At the BLYP level, Ni2NH (P-4m2, #115) (at 8 GPa) shows a calculated VBM–CBM gap of 0.0 eV.

At the GGA-PBE level, NbTaV2O8 (Pm) (+0.5% biaxial strain in the (001) plane) shows a density of states N(E) averaged over approximately EF ± 0.4 eV of 0.397 states/eV per atom, a spin polarization ratio near the Fermi energy of 75.91 %, a largest single-site spin moment (m_max) of 1.778 μ_B, a strain energy of 0.441 meV/atom and an average in-plane stress (tensile positive) of 1.290 GPa.

At the GGA-PBE level, Cu2InAlO4 (P-3m1) (remark: doubtful) shows an orientationally averaged effective hole mass (harmonic average) of 3.477 m_e.

According to GGA-PBE, a two-dimensional crystal of GeCrTe3 (biaxial in-plane strain ε = +2.4%) has an IP of 5.2 eV.